Simulation summary

Q: What does hybrid DFT (HSE06) give for Ga on Zr's site next to N on O's site in monoclinic ZrO2 (P21/c) (charge +1, spin 1/2, on the O site with 3 Zr at a mean 2.09 Å, about C1 symmetry, nucleus: Zr with 7 O at 2.02 to 2.37 Å, 3.29 Å from the atom with the most spin) (remark: this charge is never the stable one; the isotropic part is numerically unsure by about 3 MHz; the isotropic part lacks core polarization)?
A: The ⁹¹Zr principal hyperfine coupling constant of smallest magnitude is -6.50 MHz, the zirconium-91 principal hyperfine coupling (intermediate in magnitude) is -6.93 MHz and the largest-magnitude principal value of the ⁹¹Zr hyperfine tensor is -12.7 MHz.